Calculated properties

InTiSn2Cl8 (P-1) by r²SCAN+U+rVV10 => net magnetization 0.08 μB/atom
TlNpH2Br8 (#2) by r²SCAN+rVV10 => net magnetization 0.00 μB/atom
Eu3Po(SO4)4 (#6) by r2SCAN => net magnetization 0.00 μB/atom
SrVO3 (strontium vanadium oxide) (#127) by r²SCAN+U => net magnetization 0.00 μB/atom
Li3NpSe4 (lithium neptunium selenide) (#13) by r2SCAN => net magnetization 0.00 μB/atom
KPbPtBr6 (potassium lead platinum bromide) (#1) by r²SCAN+rVV10 => net magnetization 0.00 μB/atom
Na2CuSi4O10 (#2) by r2SCAN => net magnetization 0.00 μB/atom
U2Co2Al (P4/mbm) by r2SCAN => net magnetization 0.62 μB/atom
Cu3Cr(PO4)4 (Pm) by r²SCAN+U => net magnetization 0.12 μB/atom
hexagonal RbMnCl3 by r²SCAN+U+rVV10 => net magnetization 0.00 μB/atom
Mg4MnN4 (magnesium manganese nitride) (#2) by r2SCAN => net magnetization 0.00 μB/atom
CuPuF5 (copper plutonium fluoride) (#15) by r2SCAN => net magnetization 0.57 μB/atom
ScVCl6 (scandium vanadium chloride) (#15) by r²SCAN+U+rVV10 => net magnetization 0.00 μB/atom
Sc4In3 intermetallic (#148) by r2SCAN => net magnetization 0.00 μB/atom
K2TcF6 (potassium technetium fluoride) (#164) by r2SCAN => net magnetization 0.00 μB/atom
pyrochlore Yb2Ti2O7 by r2SCAN => net magnetization 0.18 μB/atom